Calculated properties

The band of the scissor of CH2 bonded to C and Ir (mixed with the antisymmetric deformation of CH3 bonded to Pt; one mode per cell) at the reacting site after the step Pt(MeCp)Me3 → C9H15Pt* + H* (Pt(MeCp)Me3 dissociates at a C-H bond of the ring's methyl) on Ir(111) surface with a (2×2) overlayer of O in fcc hollows at 0.25 ML coverage (cell area 1.0 nm²) was studied in r2SCAN+rVV10 (remark: such values missed their lab check in r2SCAN+rVV10; the product may have lower forms), where its harmonic wavenumber equals 1446 cm-1 and its harmonic frequency with H replaced by D equals 1049 cm-1.

Within DFT (r2SCAN), an In atom (bonded to 6 O; 3.17 Å from the defect) at an O vacancy (charge 0; the missing O was bonded to 2 In, 1 Ga and 1 Zn; nearest metals Zn at 1.5 Å, Ga at 1.7 Å, In at 2.2 Å, In at 2.7 Å and In at 3.2 Å) in amorphous multicomponent oxide with In, Ga and Zn cations in a mole ratio of 3:2:1 (remark: not checked against measurements; a learned potential made the glass; with the core hole its sign may differ) is found to have an initial-state In 1s binding energy relative to the average for indium in the defect-free film of 0.59 eV and an initial-state indium 1s core-electron binding energy minus that of the same atom without the defect of 0.00 eV.

gaseous NHEt (name: ethylaminyl radical) was studied in binary-encounter-Bethe (BEB) theory on G0W0 levels//ωB97X-D3(BJ) (remark: not checked against measurements), where its electron energy at the peak of the ionisation cross section equals 76 eV.

the reaction Ti(N(CH3)2)4(g) + 2 SiH3CH3(g) → TiSi2(s) + 2 HN(CH3)2(g) + 2 CH3NCH2(g) + 2 H2(g) + 2 CH4(g) was studied in optB88-vdW//rev-vdW-DF2 (remark: this method missed its lab check, putting depositions too far uphill), where its ZPE-uncorrected reaction energy (electronic energies only) equals 2.22 eV, its thermodynamic driving force as ΔG of reaction at 200 °C, each gas at 1 bar equals -0.89 eV, its thermodynamic driving force as ΔG of reaction at 300 °C, each gas at 1 bar equals -1.51 eV and its thermodynamic driving force as ΔG of reaction at 400 °C, each gas at 1 bar equals -2.13 eV.